DFT results

crystal  space group  case  functional  quadrupole coupling eQVzz/h of ¹⁷O [MHz]  net spin on the atom (in its Voronoi cell) [electrons]
monoclinic HfO₂  P2₁/c  Zr substituting for Hf paired with La substituting for Hf, charge +1, spin 1, about C1 symmetry, nucleus: O with 1 Zr at 2.05 Å, 1 Hf at 2.22 Å, 1 O at 2.29 Å and 1 La at 2.34 Å, with the most spin  r2SCAN on HSE06 geometries  -7.70  0.458